DFT results

H at an interstitial site in low-density amorphous InGaZnO4, ρ = 5.24 g cm⁻³, charge state -1, OH group bound to Zn (1.99 Å) and In (2.19 Å) through O, H···O distance to the next O 2.37 Å by DFT-r2SCAN (remark: a learned potential made the glass; this method's wavenumbers just missed their lab check) -> harmonic O-H stretch wavenumber 3708 cm-1, O-H bond length 0.968 Å, Bader charge of H 0.58 e